crystal	case	method	remark	result
pristine Mo(110)	reaction MoOF4 → MoOF3* + F* at a full inhibitor layer of aniline (bound by aniline → C6H6N* + ½ H2; 2.6 per nm²), less one molecule per cell,, 1.54 nm² cell	rev-vdW-DF2//r²SCAN+rVV10	not checked against measurements; from a constrained structure, not a true saddle	saddle-point energy relative to the isolated reactants -4.43 eV
amorphous mixed oxide of indium, gallium and zinc in the atomic proportions 2:3:1	O atom (bonded to 3 Ga; 2.18 Å from the defect) at interstitial H (charge -1; as a hydroxyl; nearest metals Ga at 2.3 Å, Ga at 2.4 Å, Ga at 2.5 Å, In at 2.5 Å and In at 2.8 Å)	r²SCAN	not checked against measurements; a learned potential made the glass; it may ionize in a larger cell; metals trap two of the electrons, and in HSE06 such forms are almost never as stable as charge +1; without the cell's charged background, about 0.2 eV higher per unit of positive charge; with the core hole its sign may differ	O 1s BE shift (initial state only) vs. mean O BE of the defect-free film -0.68 eV; initial-state chemical shift of the O 1s XPS binding energy from the same atom's defect-free value 0.16 eV
clean AlN(10-10) with adsorbed H2O2	coverage 1.08 per nm², reacted: split into O2 (on Al) and 2 × H (on N), 2 O-H bonds opened	rev-vdW-DF2//r²SCAN+rVV10	not checked against measurements; other products may be lower	reaction energy for chemisorption from the gas, with reaction at the surface (negative = exothermic) -4.10 eV
HF-covered hydroxylated α-Al2O3(0001) (bridging OH 15.3 nm⁻², HF 2.9 nm⁻²)	1.37 nm² cell	r²SCAN+rVV10	a rebuilt layer, which a real surface needn't reach	number of broken back bonds per cell 8
α-cristobalite SiO2(101) with 4.9 single silanols per nm²	N atom (in CHNO; bonded to H and C, and to Si of the surface) of reacted HNCO (turned into CH2NO2 (with OH from the slab, on Si)), coverage 0.61 per nm²	PBEsol ΔSCF on r²SCAN+rVV10 geometries	its lab check passed, but had no case like this; other products may be lower	N 1s binding energy (referenced to the vacuum level of the adsorbate-free surface, calibrated to one measured line) 405.30 eV
reaction AlCpCl* → Al(Cp)* + Cl* on Al/Ir-terminated IrAl(110)	-	r²SCAN+rVV10//rev-vdW-DF2	the same calculation in rev-vdW-DF2 missed its lab check	forward barrier E_a,fwd, referenced to the adsorbed reactant 1.43 eV
amorphous InGaZnO4 of low density (5.24 g/cm³)	Ga atom (neighbours O at 1.82, 1.87, 1.88 and 1.89 Å; nearest metal Zn at 3.10 Å; 2.37 Å from the defect) at interstitial H (charge +1; as a hydroxyl; nearest metals Ga at 2.4 Å, Zn at 2.5 Å, Ga at 2.7 Å, Ga at 3.4 Å and Zn at 3.5 Å)	HSE06 ΔSCF on r²SCAN geometries	not checked against measurements; a learned potential made the glass; without the cell's charged background, about 0.2 eV higher per unit of positive charge	Ga 2p core-level binding energy shift relative to the Ga average in the defect-free film 0.26 eV
Cu ad-cluster of 5 atoms on Ru(0001)	lowest form found, unreacted with the surface	r²SCAN+rVV10	this method missed its lab check	E/atom above the bulk metal 0.20 eV; average energy per atom needed to remove all atoms of the cluster from the surface to vacuum as free atoms 3.94 eV; E_frag (3 + 2 atoms, fragments adsorbed) 0.64 eV